First-principles data

low-density a-InGaZnO₄ (ρ = 5.53 g/cm³), Ga atom (bonded to 5 O at 1.89 to 2.10 Å), defect-free, quenched sample 1 by r2SCAN with semicore states (remark: such values missed their lab check; a learned potential made the glass) → ⁷¹Ga quadrupolar coupling constant C_Q 12.4 MHz